DFT results

Within r2SCAN, silicon nitride [P31c] (α-Si₃N₄-type structure, pulled along [21̄1̄0], all other stress components zero) is found to have a true tensile stress (at 1% tensile strain) of 3.65 GPa, a true tensile stress (at 2.5% tensile strain) of 9.12 GPa, a true tensile stress (at 5% tensile strain) of 17.9 GPa, a true tensile stress (at 7.5% tensile strain) of 26.4 GPa, a true tensile stress (at 10% tensile strain) of 34.2 GPa and a true tensile stress (at 12.5% tensile strain) of 41.3 GPa.